Simulation summary

Compound, System, Functional, Remark, sum of the two in-plane components of the infrared intensity per cell [km/mol]
α-cristobalite SiO2(101) with 4.9 single silanols per nm², "band of the Si-O stretch of OH bonded to Hf and Si (mixed with the bend of OH bonded to Si; motion of the slab's own bonds; one mode per cell) at the reacting site after the step O-HfCl3* + Me2NNH2 → O-HfCl2(NHNMe2)* + HCl (earlier: HfCl4 binds at O-H and loses Cl as HCl), 1.6 nm² cell", PBEsol, "not checked against measurements; the product may have lower forms; rough, from few k-points", 150